## Sc2CoIrSi2 [Pmc21]
DFT (r2SCAN) results
remark: the magnetic order is undecided
net spin moment: 0.00 Bohr magnetons per atom

## La₁₂AuTa₃O₂₈ [P2/m]
r2SCANh results
calculated band gap in the presence of spin-orbit coupling: 2.49 eV
mass density: 7.24 g/cm3
energy above the convex hull of competing phases: 25 meV/atom

## ZnTi₃N₂ [P6₃/mmc]
DFT (r2SCAN) results
E_f: -1.41 eV per atom

## Sc₆WN₈ [R3̄m], He interstitial
DFT (r2SCAN) results
He-induced change in net cell magnetic moment (one atom added): 0.00 μ_B